DFT results

GGA-PBEsol gives HfNi3Ge2 in P63/mmc, hexagonal (remark: without LO-TO splitting) a maximum zone-center phonon frequency (no LO-TO splitting) of 262 1/cm.
HSE06 predicts that neutral interstitial hydrogen in Ti6RuCu5 in Cm, monoclinic (36-atom supercell, referenced to the pure elements) (remark: doubtful: it includes the strain energy of another functional's geometry) has a defect formation energy of -0.86 eV.
RS-DDH gives KLi2Sb in R3m, rhombohedral a calculated largest spacing between adjacent energy levels near the Fermi level of 1.133 eV and a calculated electronic gap between occupied and empty levels of 1.133 eV.
PET-OMat-S (machine-learned potential) gives NbNi3 in P63/mmc, hexagonal a polycrystalline shear modulus in the Voigt-Reuss-Hill approximation of 82.94 GPa, a Young's modulus E in the Hill approximation of 220.4 GPa, an elastic modulus C11 of 342.9 GPa, an elastic modulus C12 of 166.7 GPa, an elastic modulus C13 of 140.0 GPa and an elastic modulus C33 of 348.3 GPa.
GGA-PBEsol predicts that the (11-20) surface of Ru3Ir in P-6m2 (4.0 Å film) has an E_surf of 3.62 J/m2.
v2-sregTM predicts that a neutral copper monovacancy in SrMg3Cu in P21/m, monoclinic (60-atom supercell) has an average DOS within approximately ±0.4 eV of the Fermi level of 0.552 states/eV per atom.
rev-vdW-DF2 predicts that the (110) Cs2TaBr6 surface in Fm-3m, cubic (15.1 Å thick) has a work function of 3.96 eV.
r2SCAN+SOC gives a neutral molybdenum monovacancy in NbMoO4 in I-4m2, tetragonal (30-atom supercell, referenced to the pure elements) a defect formation energy of 0.85 eV.
r²SCAN gives HfZrMoZn in P4mm, tetragonal a cell length a of 3.389 Å and a c of 6.408 Å.
rVV10 predicts that an iodine-on-selenium substitution (next to 3 Nb) in NbMo3S4Se4 in P-6m2, hexagonal (1/16 substitution) has an average DOS within approximately ±0.4 eV of the Fermi level of 0.207 states/eV per atom.
MGGAC gives Hf2ZrS4Se2 in Cm, monoclinic (remark: doubtful) an effective mass of electrons of 0.63 m0.
r²SCAN predicts that a strontium-on-yttrium substitution in orthorhombic perovskite LaYO3 (1/8 substitution) has a cell length a of 6.116 Å, a cell parameter along the b axis of 8.599 Å, a c of 5.899 Å, an average distance from the dopant site to its 6 nearest neighbors of 2.415 Å and a change in cell volume per atom of 1.550 %.
HSEsol predicts that the (001) MgCd2SSe2 surface in Immm, orthorhombic (11.7 Å thick) has a calculated band gap of 0.97 eV.
r2SCAN+rVV10 gives Ti2CrIr in Fm-3m, cubic (remark: doubtful: it includes the strain energy of another functional's geometry) an E_form of -0.58 eV atom⁻¹.
PBEsol+SOC predicts that U4SbPN4 in Cmmm, orthorhombic has a magnetic moment of 0.46 μB/atom.
r2SCAN+D3(BJ) predicts that a two-dimensional crystal of ordered Sn0.5Ge0.5Bi2Te4 in Cm, monoclinic (1L) (remark: doubtful) has an ionization potential of 5.25 eV.